OFR2 predicts that GaY3 (Pm-3m, no. 221) has a mean density of states in a window of roughly ±0.2 eV centred on EF of 1.234 states/eV per atom and an avg. Fermi velocity vF of 2.839 10⁵ m/s.